Computed values

Compound	Symmetry	Case	Method	Remark	Formation energy [eV]
Zr3GeO8	No. 121	neutral V_Zr center (4-fold site), 24-atom cell, from the pure elements	AM05	doubtful: it includes the strain energy of another functional's geometry	16.71
InGa2AlO6	No. 146	neutral Li_i center, 40-atom cell, from the pure elements	SevenNet-0 (machine-learned potential)	-	-0.60
Li2NiW2O8	No. 2	neutral V_W center, 26-atom cell, from the pure elements	MS2	doubtful: it includes the strain energy of another functional's geometry	13.51
InGa2AlSb4	No. 1	neutral Ga_Al center, 32-atom cell, from the pure elements	DFT (r2SCAN)	-	0.06
Al2TaNbN4O2	P1	neutral N vacancy (site 1 of 4), 30-atom cell, from the pure elements	DFT (r2SCAN)	doubtful: it includes the strain energy of another functional's geometry	4.53
NbSiC2	No. 186	neutral Si_Nb center, 32-atom cell, from the pure elements	BLYP	doubtful: it includes the strain energy of another functional's geometry	-0.14
Ti2TaRu3	P4/mmm	neutral Ta-on-Ti antisite, 24-atom cell, from the pure elements	PET-MAD-S 1.6 (machine-learned potential)	-	0.99
Hf4ZrCN4	No. 8	neutral V_N center (site 1 of 4), 30-atom cell, from the pure elements	PET-OMat-S (machine-learned potential)	-	3.42
TiVZn6	No. 123	neutral Vac_Zn center (next to 2 Ti, 2 V and 8 Zn), 32-atom cell, from the pure elements	DFT-PBE	doubtful	1.70
InGaAl2N4	No. 6	neutral V_Al center (site 2 of 2), 32-atom cell, from the pure elements	LAK	doubtful: it includes the strain energy of another functional's geometry	8.74
Y3Sc2GaN6	No. 156	neutral Sc_Y center (site 3 of 3), 36-atom cell, from the pure elements	DFT-PBE	doubtful: it includes the strain energy of another functional's geometry	-0.56
Zr2CS MAX phase	P63/mmc	neutral S interstitial, 32-atom cell, from the pure elements	DFT-PBE	-	5.06
ordered Ta0.5Nb0.5C	No. 187	neutral V_Ta center, 36-atom cell, from the pure elements	DFT-PBE	doubtful: it includes the strain energy of another functional's geometry	4.07
ordered Mg0.5Zn0.5O	No. 65	neutral V_O center (site 2 of 2), 32-atom cell, from the pure elements	DFT-PBE	doubtful: it includes the strain energy of another functional's geometry	4.77
Ge5Si	No. 8	neutral V_Ge center (next to 3 Ge and 1 Si), 30-atom cell, Si-rich	optB88-vdW	doubtful: it includes the strain energy of another functional's geometry	2.41
PbSnTe2	No. 166	neutral Sn_Pb center, 28-atom cell, from the pure elements	DFT (LDA)	doubtful	0.27
ordered Ga0.625Al0.375As	No. 156	neutral As_Ga center (site 2 of 5), 48-atom cell, from the pure elements	DFT-PBEsol	doubtful: it includes the strain energy of another functional's geometry	1.92
Nb4C3N	No. 42	neutral V_C center (site 1 of 2), 24-atom cell, from the pure elements	SevenNet-0 (machine-learned potential)	-	0.63
Sn2GeSiO8	Cmmm	neutral O vacancy (next to 1 Ge, 1 Si and 1 Sn), 24-atom cell, from the pure elements	DFT-PBEsol	-	3.74
TeSe2	No. 96	neutral Se_Te center, 24-atom cell, Se-rich	DFT (r2SCAN)	doubtful: it includes the strain energy of another functional's geometry	0.89
NaSnSb	No. 186	neutral Sn_Na center, 24-atom cell, from the pure elements	DFT (r2SCAN)	-	1.88
Sn2GeSi3N8	No. 6	neutral Ge_Sn center (site 1 of 2), 28-atom cell, from the pure elements	DFT-PBE	doubtful: it includes the strain energy of another functional's geometry	-1.82
ordered TaAs0.5P0.5	No. 44	neutral P_As center, 36-atom cell, from the pure elements	DFT-PBE	doubtful: it includes the strain energy of another functional's geometry	-1.01
Ga2AlP2As	No. 156	neutral P_As center, 24-atom cell, from the pure elements	DFT (LDA)	-	-0.32